Computed values

low-density a-InGaZnO4 (ρ = 4.75 g/cm³), Ga atom (bonded to 5 O; 3.78 Å from the defect) at interstitial H (charge +1; as a hydroxyl; nearest metals Ga at 2.4 Å, In at 2.6 Å, Zn at 2.8 Å, Ga at 3.2 Å and Zn at 3.3 Å); HSE06 on r2SCAN geometries (remark: such values missed their lab check; a learned potential made the glass); ⁷¹Ga quadrupole coupling C_Q (eQV_zz/h) -7.5 MHz